DFT results

Crystal & Space group & Functional & Result \\
\hline
tetragonal HgBeO$_2$ & No. 122 & DFT (r2SCAN) & V$_{zz}$ at the Be nucleus -0.046 ×10²¹ V/m²; EFG asymmetry (Be) 0.00; modulus of the beryllium nuclear quadrupole coupling e²Qq/h 0.059 MHz; highest ν$_{NQR}$(Be) 0.029 MHz; V$_{zz}$ at the O nucleus -3.14 ×10²¹ V/m²; EFG asymmetry (O) 0.91 \\
cubic Ti$_4$Pt$_2$O & No. 227 & DFT (r2SCAN) & V$_{zz}$ at the O nucleus 1.00 ×10²¹ V/m²; EFG asymmetry (O) 0.00; modulus of the oxygen nuclear quadrupole coupling e²Qq/h 0.622 MHz; highest ν$_{NQR}$(O) 0.186 MHz \\
triclinic C$_{20}$H$_{18}$CdN$_2$O$_{10}$ & No. 2 & r²SCAN+rVV10 & V$_{zz}$ at the N nucleus 2.01 ×10²¹ V/m²; EFG asymmetry (N) 0.45; modulus of the nitrogen nuclear quadrupole coupling e²Qq/h 0.993 MHz; highest ν$_{NQR}$(N) 0.858 MHz; V$_{zz}$ at the Cd nucleus -6.93 ×10²¹ V/m²; EFG asymmetry (Cd) 0.30 \\
monoclinic Ba$_3$YTe$_4$ & No. 13 & r²SCAN+rVV10 & V$_{zz}$ at the Y nucleus 0.39 ×10²¹ V/m²; EFG asymmetry (Y) 0.17 \\
monoclinic Fe$_5$Rh$_6$Ge & No. 10 & DFT (r2SCAN) & V$_{zz}$ at the Ge nucleus -2.15 ×10²¹ V/m²; EFG asymmetry (Ge) 0.86; modulus of the germanium nuclear quadrupole coupling e²Qq/h 10.2 MHz; highest ν$_{NQR}$(Ge) 1.59 MHz \\
LaZnInSe3 & P21/m & r²SCAN+rVV10 & V$_{zz}$ at the La nucleus -7.16 ×10²¹ V/m²; EFG asymmetry (La) 0.53; modulus of the lanthanum nuclear quadrupole coupling e²Qq/h 35.7 MHz; highest ν$_{NQR}$(La) 7.42 MHz; V$_{zz}$ at the Zn nucleus 2.27 ×10²¹ V/m²; EFG asymmetry (Zn) 0.28 \\
orthorhombic CsSnF$_3$ (cesium tin fluoride) & No. 62 & DFT (r2SCAN) & V$_{zz}$ at the Cs nucleus -4.91 ×10²¹ V/m²; EFG asymmetry (Cs) 0.42; modulus of the cesium nuclear quadrupole coupling e²Qq/h 0.407 MHz; highest ν$_{NQR}$(Cs) 0.086 MHz; V$_{zz}$ at the Sn nucleus -27.3 ×10²¹ V/m²; EFG asymmetry (Sn) 0.20 \\
La2SnO2S3 & Pnma & DFT (r2SCAN) & V$_{zz}$ at the O nucleus 0.41 ×10²¹ V/m²; EFG asymmetry (O) 0.18; modulus of the oxygen nuclear quadrupole coupling e²Qq/h 0.255 MHz; highest ν$_{NQR}$(O) 0.076 MHz \\